Computed values

RPBE on r2SCAN+rVV10 geometries gives a wurtzite-phase Al0.67Sc0.33N(0001) layer between two platinum (111) contacts held at the same potential (8 cation planes, ordered alloy, rarer cation in zigzag chains, fcc Pt strained to fit, abrupt single-domain slab, top electrode terminated by an Ta plane in place of its first Pt plane, P pointing away from the top interface) (remark: not checked against measurements; an electrode reconstructed) an out-of-plane electric field in the film (negative if it opposes the polarization) of 7.8 MV/cm.
BEEF-vdW on rescaled rev-vdW-DF2 geometries gives inward diffusion of B at the Si-terminated C49-TiSi2(021) surface (axes a < c < b, 1.2 B atoms/nm², from its most stable site up to 2.37 Å deep to that 2.37 to 4.73 Å deep) (remark: not checked against measurements; the real surface would probably be partly covered by its own adatoms; metastable, as a structure with a displaced host atom lies lower; the saddle leads to a state with a displaced host atom; not the effective barrier, as the route passes a lower minimum that would trap the atom) an energy of the saddle point relative to the starting site (without zero-point energy) of 0.97 eV.